[rev-vdW-DF2 on r2SCAN+rVV10 geometries] isolated Na atom on a suspended pristine 1T-HfSe2 monolayer (remark: the same calculation in r2SCAN+rVV10 missed its lab check): binding energy (at its deepest site, against the free atom, positive if bound) = 2.11 eV
[DFT-PBEsol] epitaxial Ru strained to the in-plane lattice of Au(110) (remark: the same calculation in r2SCAN+rVV10 missed its lab check on wetting; two layers have merged into one denser, buckled layer): energy per atom to add monolayer 3 from the unstrained bulk metal = 0.23 eV
[CCSD(T) with measured sublimation enthalpies] reaction Rh(hfac)(CO)2(g) + 3 HCOOH(g) → Rh(s) + 10 CO(g) + 1/2 H2(g) + 6 HF(g), hfac: hexafluoroacetylacetonate: reaction enthalpy at 298 K = 2.40 eV
[HSE06 on r2SCAN geometries] amorphous In-Ga-Zn oxide (In:Ga:Zn = 10:1:1), In atom (bonded to 6 O; 3.53 Å from the defect) at interstitial H (charge -1; as a hydroxyl; nearest metals In at 2.5 Å, In at 2.8 Å, In at 2.8 Å, Ga at 2.8 Å and Zn at 2.9 Å) (remark: such values missed their lab check, which had only other elements; a learned potential made the glass; it may ionize in a larger cell; metals trap two of the electrons, and in HSE06 such forms are almost never as stable as charge +1; includes a lasting rearrangement of the glass): quadrupole coupling C_Q of ¹¹⁵In = -111 MHz
[PBE0-D3(BJ)//ωB97X-D3(BJ)] the gas-phase oxidative addition Ru(C2H5)Cp(CO) + H2O → RuH(C2H5)Cp(OH)(CO) (remark: the same calculation in ωB97M-V missed its lab check on activation energies): activation enthalpy at 298 K (from separated reactants, singlet path) = 99.0 kJ/mol
[HSE06-D3(BJ)//r2SCAN+rVV10] amorphous SiO2 with 4.1 OH per 100 Å² of surface, H2 adsorbed on a full inhibitor layer of hexamethyldisilazane (bound by SiMe3(NHSiMe3) + H* → SiC3H9* + SiC3H11N; 2.8 per nm²), 1.45 nm² of surface per supercell (remark: r2SCAN+rVV10 missed its lab check on layers' densities and losses; one patch of a glass that a learned potential made; the slab has a lower form): molecular adsorption energy (negative if bound) = -0.05 eV
[HISS] β-Ga2O3, substitutional N impurity at the O site, on O bonded to 3 Ga at 1.87 Å on average, magnetization 1 μB per cell at charge +2 and 0 μB per cell at charge +1, not the lowest-energy form at charge +2 (remark: such values missed their lab check): vertical emission energy if radiative (electron capture at charge +2) = 3.25 eV
[r2SCAN on r2SCAN+rVV10 geometries] a-Hf2Si2O5N2, reaction Si-O + H2O → Si-OH + H-O of one molecule with one Si-O bond, site selected as typical, Si–O distance 1.59 Å, first shell of 3 O and 1 N for the attacked Si and 2 Si for the leaving O, Si–O–Si = 171° (remark: not checked against measurements; a learned potential made the glass; other bonds change too; the search is unsure in glasses with a metal): energy of the molecule beside the bond before it reacts (relative to the free gas and the empty glass) = -1.55 eV
[ωB97M-V//ωB97X-D3(BJ)] gas-phase dissociative electron attachment e⁻ + SnH2Et2 → SnHEt2 + H⁻ (remark: not checked against measurements): thermochemical threshold energy at 0 K = 2.46 eV
[rev-vdW-DF2] otherwise H-covered Si(110), band of the antisymmetric C-H stretch of CH3 bonded to Si (2 modes per cell) at the reacting site after the step SiH3CH3(g) → SiH2CH3* + H* (at two bonded surface atoms (bare Si and bare Si)), 1.3 nm² cell (remark: not checked against measurements; the product may have lower forms): infrared intensity (per cell, field normal to the surface) = 2.1 km/mol
[DFT-r2SCAN] amorphous In2O3, O atom (bonded to 4 In; 3.17 Å from the defect) at an O vacancy holding two H (charge +2; as one H on metal and a hydroxyl; the missing O was bonded to 4 In; nearest metals In at 2.0 Å, In at 2.1 Å, In at 2.7 Å, In at 2.8 Å and In at 3.8 Å) (remark: not checked against measurements; a learned potential made the glass; without the cell's charged background, about 0.2 eV higher per unit of positive charge; with the core hole its sign may differ): initial-state O 1s binding-energy shift (relative to its element's mean in the defect-free film) = 0.17 eV, initial-state O 1s binding-energy shift (relative to the same atom without the defect) = 0.04 eV
[PBE0-D3(BJ)//ωB97X-D3(BJ)] gas-phase dissociative ionization e⁻ + InH2(iPr) → InH(iPr) + H⁺ + 2 e⁻ (remark: not checked against measurements): thermochemical threshold energy at 0 K = 16.46 eV